First-principles data

We ran r2SCAN+D3(BJ)-ATM on YTiWIr2 (I-4m2) and found that its ΔH_f is -0.6 eV atom⁻¹.
We ran PET-OMat-S (machine-learned potential) on Al4PN3 (Pm-3m) and found that its bulk elastic modulus is 173 GPa.
When CuSbN2 (I-42d) is calculated with GGA-PBEsol, the calculated E_gap is 0.0 eV.
We ran LDA on Nb4Rh4Sn3Sb (P-43m) and found that its ΔH_f is -0.4 eV atom⁻¹.